Computed values

Compound  Symmetry  System  Method  Remark  Mean distance from Mg to 4 C neighbours (for the defect's Mg) [Å]  Net spin moment [μB]
4H-SiC  P63mc  Mg on Si's site next to Mg on Si's site, 4H polytype, charge -1, C1 but nearly Cs symmetry  r²SCAN  the ground state's spin is unsure  2.087  3